DFT results

- Ca₃Au₄Ga₇ [Immm]: r2SCAN meta-GGA shear modulus G 27 GPa, modulus of elasticity 71 GPa
- FeNi₂Ir₂ [R3̄m], (011̄2)-oriented surface: r2SCAN meta-GGA E_surf 2.4 J m-2
- CaSc₈In₂₂TcS₄₈ [R3]: r2SCAN meta-GGA (remark: the magnetic order is undecided) maximum local magnetic moment 1.98 μ_B, magnetisation μ_0M 0.02 T, energy change from FM to the most stable non-FM ordering 0.0 meV per magnetic atom
- Ca2Ru2Al2B [C2/m]: r2SCAN meta-GGA ΔH_f -0.4 eV per atom
- Ti₆Nb₂N₈Te [Cmmm]: r2SCAN meta-GGA formation energy with respect to competing phases 126 meV/atom, Fermi-level density of states 0.42 per eV per atom
- MgIr₂Be₂ [P4/mbm]: r2SCAN meta-GGA ΔH_f -0.6 eV per atom
- KTlIn₂Ta₃WO₁₂ [P1̄]: r2SCAN meta-GGA (remark: with spin-orbit coupling) formation energy with respect to competing phases 73 meV/atom
- Li₁₁Mg₂Ga₅Al₆O₂₄ [C2/m]: r2SCAN meta-GGA compression modulus 151 GPa
- Heusler Co₂ZrSn [Fm3̄m], elements: metals: r2SCAN meta-GGA energy cost of the most favourable interchange of two atoms of different species 2.88 eV
- CaAgSF [Pcca]: HSE06 hybrid DFT calculated smallest valence-to-conduction band separation at the same k-point 3.27 eV
- SrCaY₂Sc₄Si₄S₄ [P2₁/m]: r2SCAN meta-GGA net spin moment 0.0 μ_B/atom
- cubic perovskite cesium magnesium chloride: r²SCAN+rVV10 mean atomic volume 26 Å³/atom
- Pd₂AuAl [P4/mbm], (110)-oriented surface: r2SCAN meta-GGA workfunction 4.8 eV
- NiHfW3O12 [Pna21]: HSE06 hybrid DFT maximum local magnetic moment 1.75 μ_B, magnetisation μ_0M 0.00 T, energy change from FM to the most stable non-FM ordering -3 meV per magnetic atom
- V7Ru5Pd4 [P4mm]: r2SCAN meta-GGA theoretical density 9.61 g/cc, formation energy with respect to competing phases 95 meV/atom, cohesive energy per atom 5.26 eV per atom, Fermi-level density of states 0.82 per eV per atom
- RbHfAsS [R3m]: r2SCAN meta-GGA theoretical density 6.00 g/cc, formation energy with respect to competing phases 39 meV/atom, cohesive energy per atom 4.55 eV per atom